We ran r2SCAN+SOC on CdSiN₂ (space group Pna2₁, #33) and found that its magnitude of the valence-band spin splitting is 0.00 meV and its conduction-band spin splitting is 0.00 meV.

When AcLa₂Tl₃Te₆ (space group C2/m, #12) is calculated with r2SCAN+rVV10, the hole effective mass at 2 degrees from the direction perpendicular to the ab plane is 0.27 m_0 and the hole mass transverse to that direction is 0.32 m_0.

We ran HSE06 on Ge₂TeS₂ (space group Cc, #9) and found that its computed minimum direct energy gap is 2.24 eV, its bandgap calculated with spin–orbit coupling (SOC) is 1.82 eV and its computed direct band gap with SOC is 2.18 eV.

We ran r2SCAN on IrLa₂SrBa (space group P4/mmm, #123) and found that its mean net atomic charge of Ba from Bader analysis is 0.50 e, its mean net atomic charge of Sr from Bader analysis is 1.12 e, its mean net atomic charge of La from Bader analysis is 0.43 e and its mean net atomic charge of Ir from Bader analysis is -2.48 e.

When PtPd₉Hf₂ (space group P4/mmm, #123) is calculated with r2SCAN, the density of states at the Fermi level with spin-orbit coupling is 0.54 per eV per atom.

We ran r2SCAN on Sc₂PTe (space group P6₃/mmc, #194) and found that its zz component of the Sc electric-field-gradient tensor in its principal axis system is -0.17 ×10²¹ V/m², its quadrupole asymmetry parameter for scandium is 0.00, its Sc quadrupolar coupling magnitude is 0.905 MHz, its Sc NQR frequency ν_NQR (highest line) is 0.194 MHz, its zz component of the P electric-field-gradient tensor in its principal axis system is 0.48 ×10²¹ V/m² and its quadrupole asymmetry parameter for phosphorus is 0.00.

We ran HSE06 on AlN (space group Fm-3m) and found that its computed bandgap is 6.08 eV. Experiment gives AlN (P63mc) a band gap of 6.1 eV.

When Sc3AlO (space group Cmmm) is calculated with r2SCAN, the stiffness coefficient c11 is 198 GPa, the stiffness coefficient c12 is 43.6 GPa, the stiffness coefficient c13 is 61.4 GPa, the stiffness coefficient c22 is 173 GPa, the stiffness coefficient c23 is 57.5 GPa and the stiffness coefficient c33 is 223 GPa.

When C₁₂H₉Br₃N₂Zn (space group P1̄, #2) is calculated with r2SCAN+rVV10, the mean net atomic charge of N from Bader analysis is -1.35 e, the mean net atomic charge of H from Bader analysis is 0.10 e, the mean net atomic charge of Zn from Bader analysis is 1.10 e, the mean net atomic charge of C from Bader analysis is 0.16 e and the mean net atomic charge of Br from Bader analysis is -0.43 e.

When Ta₄C₃ (space group C2/m, #12) is calculated with r2SCAN, the real dielectric function ε_1(633 nm) is 1.4 and the Im(ε) at 633 nm is 23.

When Sn₃Ni₂Ca₃ (space group Cmcm, #63) is calculated with r2SCAN, the unscreened intraband plasma energy is 3.37 eV, the smallest eigenvalue of the unscreened plasma frequency tensor is 2.68 eV, the lowest plasmon energy ħω_pl is 12.96 eV, the opaque-surface solar absorptance α_sol is 47 %, the visible light transmission (VLT) through a 10 nm film is 31 % and the spectral extent of optical hyperbolicity is 0.00 eV.

When La3Pd2Cu3 (space group Cmcm) is calculated with r2SCAN, the worst-axis resistivity scaling figure of merit ρ_0 × λ is 35.0 ×10⁻¹⁶ Ω m².